First-principles data

LDA gives Ag8V in I4/mmm a density of states within about 0.2 eV of the Fermi energy of 0.707 states/eV per atom, a DOS spin polarization near E_F of 49.58 % and a maximum atom-resolved spin moment of 2.823 μ_B.